DFT results

Bi3Se4 [R-3m, No. 166] was studied in r2SCAN+D4, from the optical spectrum, where its intraband plasma frequency equals 3.02 eV.

InScTe3 [R3m, No. 160] was studied in optB86b-vdW, where its V/N equals 33 Å3/atom.

potassium tetrabromoindate [Pnna, No. 52] was studied in Boltzmann equation in r2SCAN+rVV10, where its mean phonon Γ/ω at 300 K (r2SCAN BTE) equals 9.29 %.

Within r2SCANh, SnLa2CaO6 [R-3, No. 148] (remark: without LO-TO splitting) is found to have a top zone-centre optical mode of 663 cm-1.